At the r2SCAN level, B2 YMg shows a real part of the dielectric function at 633 nm of -2.1 and an imaginary part of the dielectric function at 633 nm of 18.

At the r2SCAN level, La2PdAg (space group P2_1/m) shows a real part of the dielectric function at 633 nm of -3.4 and an imaginary part of the dielectric function at 633 nm of 11.

According to r2SCAN, MnCo4In (space group F-43m) has a real part of the dielectric function at 633 nm of -7.6 and an imaginary part of the dielectric function at 633 nm of 17.

According to r2SCAN, YAcCo4B4 (space group P4/mmm) has a real part of the dielectric function at 633 nm of 0.39 and an imaginary part of the dielectric function at 633 nm of 16.

According to r2SCAN, Mg3TiIr2 (space group Fd-3m) has a real part of the dielectric function at 633 nm of 15 and an imaginary part of the dielectric function at 633 nm of 21.

According to r2SCAN, MoCrAl2B2 (space group Amm2) has a real part of the dielectric function at 633 nm of 18 and an imaginary part of the dielectric function at 633 nm of 21.

At the r2SCAN level, Pd5Cu7 (space group C2/m) shows a real part of the dielectric function at 633 nm of -9.8 and an imaginary part of the dielectric function at 633 nm of 17.

According to r2SCAN, CaPtAl4Ge2 (space group R-3m) has a real part of the dielectric function at 633 nm of 5.5 and an imaginary part of the dielectric function at 633 nm of 13.

At the r2SCAN level, VWB2 (space group Amm2) shows a real part of the dielectric function at 633 nm of -0.63 and an imaginary part of the dielectric function at 633 nm of 21.

According to r2SCAN, Hf6RuRh5 (space group Cmmm) has a real part of the dielectric function at 633 nm of -3.1 and an imaginary part of the dielectric function at 633 nm of 8.9.

At the r2SCAN level, Ca2Mn2N3 (space group C2/m) shows a real part of the dielectric function at 633 nm of 6.8 and an imaginary part of the dielectric function at 633 nm of 14.

At the r2SCAN level, ScPdAl2 (space group Cmcm) shows a real part of the dielectric function at 633 nm of -3.0 and an imaginary part of the dielectric function at 633 nm of 18.

At the r²SCAN+rVV10 level, Bi10Te3 (space group R-3m) shows a real part of the dielectric function at 633 nm of 4.1 and an imaginary part of the dielectric function at 633 nm of 50.

According to r2SCAN, HfPdAg (space group P4/nmm) has a real part of the dielectric function at 633 nm of 8.3 and an imaginary part of the dielectric function at 633 nm of 14.

According to r2SCAN, RhCuZnGa (space group F-43m) has a real part of the dielectric function at 633 nm of -4.9 and an imaginary part of the dielectric function at 633 nm of 6.7.

At the r2SCAN level, Mg2Rh4GaSn (space group P4/mmm) shows a real part of the dielectric function at 633 nm of 0.71 and an imaginary part of the dielectric function at 633 nm of 19.

According to r2SCAN, Mg3Pd (space group P63/mmc) has a real part of the dielectric function at 633 nm of -10 and an imaginary part of the dielectric function at 633 nm of 9.6.

According to r2SCAN, BaPd2Sn5 (space group Immm) has a real part of the dielectric function at 633 nm of -12 and an imaginary part of the dielectric function at 633 nm of 21.

At the r2SCAN level, Sc3AgN (space group P4/mbm) shows a real part of the dielectric function at 633 nm of 4.8 and an imaginary part of the dielectric function at 633 nm of 13.

According to r2SCAN, LaYCuZn (space group P4mm) has a real part of the dielectric function at 633 nm of -2.0 and an imaginary part of the dielectric function at 633 nm of 14.

According to r²SCAN+rVV10, La4RuBi2 (space group I4/mmm) has a real part of the dielectric function at 633 nm of 8.1 and an imaginary part of the dielectric function at 633 nm of 12.

At the r2SCAN level, SrAu2InAl (space group P4/nmm) shows a real part of the dielectric function at 633 nm of -17 and an imaginary part of the dielectric function at 633 nm of 18.

According to r2SCAN, Ba2NiRuGa6 (space group R-3m) has a real part of the dielectric function at 633 nm of 4.7 and an imaginary part of the dielectric function at 633 nm of 17.

At the r2SCAN level, ScPdGe (space group P-6m2) shows a real part of the dielectric function at 633 nm of 0.38 and an imaginary part of the dielectric function at 633 nm of 25.